Simulation summary

densified vitreous SiO2, one N2 molecule by transition-state theory on PBE0-D3(BJ) on r2SCAN+rVV10 geometries (remark: not checked against measurements; the glass is a bond-switching model; uncertain by an order of magnitude or more; a real film may be far more permeable) → log10 of the permeability in mol/(m s Pa) (dilute gas, 25 °C, median over 5 cells) -52.7, log10 of the permeability in mol/(m s Pa) (dilute gas, 200 °C, median over 5 cells) -38.9, log10 of the permeability in mol/(m s Pa) (dilute gas, 400 °C, median over 5 cells) -31.9, log10 of the permeability in mol/(m s Pa) (dilute gas, 900 °C, median over 5 cells) -24.7